MgTaRh2 [P4/mmm] by PBEsol+DMFT => calculated energy gap 0.0 eV
InSiGe2C3N [Pm], keeping the GaSiGe2C3N lattice by r²SCAN => electron band mass 0.37 m_0